DFT results

Q: What does DFT (r2SCAN) give for Ru$_8$PbB$_9$ in #160 (distant pair)?
A: The a-axis lattice constant is 8.904 Å, the c-axis length is 16.90 Å and the shortest Pb–Pb distance is 5.141 Å.

Q: What does DFT (r2SCAN) give for monoclinic CaGe$_2$O$_5$?
A: The a-axis lattice constant is 6.558 Å, the b-axis length is 8.787 Å, the c-axis length is 6.887 Å and the cell angle beta (conventional cell) is 113.2 deg.

Q: What does DFT (PBEsol) give for a substitutional K impurity at the Ce site (KCe) in CeMnNi$_4$ in #216 (substituted fraction x = 1/4)?
A: The a-axis lattice constant is 6.865 Å, the doped-site bond distance d$_{avg}$, averaged over the 16 nearest neighbours is 2.910 Å and the ΔV$_{atom}$/V$_{atom}$ is 0.900 %.

Task: estimate the DFT (r2SCAN) result for a substitutional Co impurity at the Ni site (CoNi) in epsilon-Ni$_3$N (substituted fraction x = 1/18).
Answer: a-axis lattice constant 4.565 Å, c-axis length 4.249 Å, doped-site bond distance d$_{avg}$, averaged over the 2 nearest neighbours 1.808 Å and ΔV$_{atom}$/V$_{atom}$ -0.224 %

Q: What does rev-vdW-DF2 give for ZrSnS$_2$Te$_2$ in #12?
A: The a-axis lattice constant is 6.571 Å, the b-axis length is 3.802 Å, the c-axis length is 12.48 Å, the D$_{calc}$ is 5.638 g cm⁻³, the mean nearest-neighbour distance is 2.758 Å and the mean bond length at the Zr site for 6-fold coordination is 2.888 Å.

Task: estimate the DFT (PBEsol) result for Sc3Co2Ga in P4/mmm.
Answer: a-axis lattice constant 3.123 Å and c-axis length 9.717 Å

Task: estimate the DFT (PBEsol) result for Ni$_3$W in #221.
Answer: a-axis lattice constant 3.600 Å, D$_{calc}$ 12.81 g cm⁻³, mean nearest-neighbour distance 2.546 Å and mean bond length at the Ni site for 12-fold coordination 2.546 Å

Task: estimate the r2SCAN+D3(BJ) result for a substitutional Bi impurity at the Se site (BiSe) (site 2 of 2) in Sn$_2$S$_3$Se in #156 (25% Bi substitution).
Answer: a-axis lattice constant 3.691 Å, c-axis length 24.47 Å, doped-site bond distance d$_{avg}$, averaged over the 3 nearest neighbours 3.233 Å and ΔV$_{atom}$/V$_{atom}$ 1.014 %

Task: estimate the DFT (r2SCAN) result for a substitutional Ni impurity at the Rh site (NiRh) in Rh$_3$Se$_8$ in #148 (substituted fraction x = 1/9).
Answer: a-axis lattice constant 8.553 Å, c-axis length 10.31 Å, doped-site bond distance d$_{avg}$, averaged over the 6 nearest neighbours 2.511 Å and ΔV$_{atom}$/V$_{atom}$ -0.234 %

Task: estimate the DFT (PBEsol) result for Rb$_2$HfCl$_6$ in #148.
Answer: a-axis lattice constant 7.140 Å, c-axis length 17.49 Å, D$_{calc}$ 3.626 g cm⁻³, mean nearest-neighbour distance 2.691 Å and smallest interatomic separation 2.443 Å

Q: What does DFT (PBEsol) give for a substitutional N impurity at the O site (NO) (4-fold site) in orthorhombic GdCrO$_3$ (substituted fraction x = 1/24) (remark: not the ground state)?
A: The a-axis lattice constant is 5.518 Å, the b-axis length is 7.543 Å, the c-axis length is 5.262 Å, the doped-site bond distance d$_{avg}$, averaged over the 2 nearest neighbours is 1.853 Å and the ΔV$_{atom}$/V$_{atom}$ is -0.272 %.

Task: estimate the DFT (PBEsol) result for CaLa$_2$Zn in #71.
Answer: a-axis lattice constant 3.600 Å, b-axis length 5.395 Å and c-axis length 12.26 Å